DFT results

Formula & Symmetry & System & Method & Remark & Result \\
\hline
Hf$_{0.5}$Zr$_{0.5}$O$_2$ (polar orthorhombic Pca2₁) doped with Ga on 6.25% of the cation sublattice and charge-balanced by vacancies on 1.56% of O sites & - & (001) film at +2% biaxial strain, one quasi-random Hf15Zr15Ga2O63 cell, uniform polarization reversal with oxygen crossing the cation planes, through Pbcm & DFT (r2SCAN) & not checked against measurements & switching barrier 183.3 meV per formula unit; energy of the reversed state relative to the start, with the dopants left in place 5.3 meV per formula unit; spontaneous polarization (half the charge switched along c) 76.8 μC/cm² \\
gaseous Mo(O)Me4 & - & - & PBE0-D3(BJ) & - & Mo-O distance (centre to ligand) 1.658 Å; shortest Mo-C distance (centre to ligand) 2.117 Å; longest Mo-C distance (centre to ligand) 2.195 Å; intrinsic atomic orbital charge on the central Mo 1.48 e; Bader charge on the central Mo 2.09 e \\
c-boron nitride & - & Y-on-B substitution, neutral & r2SCAN + T-matrix & not checked against measurements & resonant phonon-scattering frequency 4.6 THz \\
amorphous phase of In-Ga-Zn-O with 4:1:1 cation stoichiometry & - & O atom (bonded to 4 In; 2.99 Å from the defect) at an O vacancy (charge 0; the missing O was bonded to 3 In and 1 Zn; nearest metals Zn at 1.9 Å, In at 2.0 Å, In at 2.1 Å, In at 2.3 Å and In at 3.7 Å) & DFT (r2SCAN) & not checked against measurements; a learned potential made the glass; it may ionize in a larger cell; with the core hole its sign may differ & initial-state O 1s binding-energy shift (relative to its element's mean in the defect-free film) 0.23 eV; initial-state O 1s binding-energy shift (relative to the same atom without the defect) 0.18 eV \\
amorphous InGaZnO4 of low density (5.53 g/cm³) & - & Ga atom (bonded to 4 O; 3.78 Å from the defect) at interstitial H (charge +1; as a hydroxyl; nearest metals In at 2.6 Å, In at 2.6 Å, Zn at 2.8 Å, Ga at 3.0 Å and Ga at 3.0 Å) & DFT (r2SCAN) & not checked against measurements; a learned potential made the glass; without the cell's charged background, about 0.2 eV higher per unit of positive charge; with the core hole its sign may differ & initial-state Ga 1s binding-energy shift (relative to its element's mean in the defect-free film) 0.30 eV; initial-state Ga 1s binding-energy shift (relative to the same atom without the defect) 0.08 eV \\
ZrO$_2$:(Sr,Mo) in the polar Pca2₁ phase, on 6.25% and 6.25% of cation sites respectively & - & stress-free, one quasi-random Zr28Sr2Mo2O64 cell & DFT-PBEsol & not checked against measurements & lattice constant a 5.275 Å; lattice constant b 5.081 Å; lattice constant c 5.104 Å \\
amorphous phase of In-Ga-Zn-O with 5:1:3 cation stoichiometry & - & O atom (bonded to 3 In and 1 Zn at 2.12 to 2.23 Å), defect-free, quenched sample 2 & DFT (r2SCAN) & such values missed their lab check; a learned potential made the glass & quadrupole coupling C_Q of ¹⁷O 2.89 MHz; field-gradient asymmetry η 0.85 \\
rutile TiO2 & P42/mnm & C on Ti's site & r2SCAN with HSE06 band edges & the host's gap is unsure; the carriers probably lie mostly on the host's atoms & transition level above valence band (+4/0) 0.68 eV; transition level below conduction band (+4/0) 2.70 eV \\
Ni$_2$Si (dinickel silicide) & Pnma & F substituting for Ni in an off-center position, the 4c Ni site whose nearest neighbor is Si at 2.32 Å & RPBE + defect scattering theory & not checked against measurements & residual resistivity in the dilute limit (averaged over directions) 20.5 μΩ cm per at.% \\
splitting of adsorbed IrF into iridium and fluorine adatoms on the (211) face of iridium already covered with 16.4 boron atoms per square nanometer & - & 1.09 nm² cell & harmonic transition-state theory on optB88-vdW//rev-vdW-DF2 & the same calculation in rev-vdW-DF2 missed its lab check on clean surfaces' barriers; the surface itself rearranges; an adsorbed state may be short-lived; the saddle has no imaginary mode on a rigid slab & log10 of the backward rate constant in s⁻¹ (300 °C, per site at unit coverages) 0.0 \\
ordered Hf$_{0.5}$Zr$_{0.5}$O$_2$ & Pc & Mg-on-Hf substitution paired with a C-on-O substitution, polar orthorhombic phase, Hf and Zr in alternate (001) planes, charge +2, at a 3-fold site of O, C1 symmetry, local vibrational mode: the 3rd highest of 3 & DFT (r2SCAN) & may lie within the host's longitudinal optical band & share of the mode's kinetic energy (on an O 1.30 Å from the defect's C) 0.42; share of the mode's kinetic energy (on an O 1.32 Å from the defect's C) 0.40; share of the mode's kinetic energy (on the defect's C) 0.16 \\
NbAs (niobium arsenide) & I4$_1$md & freestanding 1.77-nm-thick (001)-oriented thin film, 12 atomic layers, unlike faces with the top one Nb-terminated, with 8.3 F atoms/nm² adsorbed in an ordered layer on the top face & PBEsol on rescaled r2SCAN geometries & - & density of states at the Fermi level (per atom of the conductor) 0.368 states/(eV atom) \\
amorphous Si$_3$N$_4$ film surface with NH$_2$ and NH site densities of 4.3 and 4.3 nm⁻², respectively & - & reaction C4H7O2* + H* → C3H8 + CO2* at a full inhibitor layer of butanoic acid (bound by nPrCOOH + NH2* → C4H7O2* + NH3; 4.3 per nm²), 1.16 nm² cell & r2SCAN+rVV10 & one patch of a glass that a learned potential made; the slab has a lower form & H-C distance at the transition state (a bond that the reaction forms) 1.24 Å; C-C distance at the transition state (a bond that the reaction breaks) 1.98 Å; N-H distance at the transition state (a bond that the reaction breaks) 1.71 Å; lower bound on the transition state's imaginary frequency 654 cm-1; zero-point correction to the activation barrier -0.15 eV \\
CaPtSb & Pnma & r2SCAN structure, axes b < a < c & DFT (r2SCAN) & - & ballistic conductance per area (across the (001) plane) 0.321 ×10¹⁵ S/m²; ballistic conductance per area (across the (100) plane) 0.324 ×10¹⁵ S/m²; ballistic conductance per area (across the (010) plane) 0.515 ×10¹⁵ S/m²; ballistic conductance per area (across the (110) plane) 0.463 ×10¹⁵ S/m²; ballistic conductance per area (across the (101) plane) 0.322 ×10¹⁵ S/m²; ballistic conductance per area (across the (011) plane) 0.475 ×10¹⁵ S/m² \\
Y-doped antipolar orthorhombic Pbca Hf$_{0.5}$Zr$_{0.5}$O$_2$ with 12.5% Y on the cation sites and 3.12% charge-compensating O vacancies on the O sites & - & stress-free, one quasi-random Hf14Zr14Y4O62 cell & DFT (LDA) & not checked against measurements & energy relative to the polar Pca21 phase -0.6 meV per formula unit \\
amorphous phase of In-Ga-Zn-O with 2:2:1 cation stoichiometry & - & Zn atom (bonded to 5 O; 3.27 Å from the defect) at interstitial H (charge -1; as a hydroxyl; nearest metals Zn at 2.5 Å, In at 2.7 Å, Zn at 2.7 Å, In at 3.0 Å and Ga at 3.1 Å) & DFT (r2SCAN) & not checked against measurements; a learned potential made the glass; metals trap two of the electrons, and in HSE06 such forms are almost never as stable as charge +1; without the cell's charged background, about 0.2 eV higher per unit of positive charge; with the core hole its sign may differ & initial-state Zn 1s binding-energy shift (relative to its element's mean in the defect-free film) -0.04 eV; initial-state Zn 1s binding-energy shift (relative to the same atom without the defect) -0.20 eV \\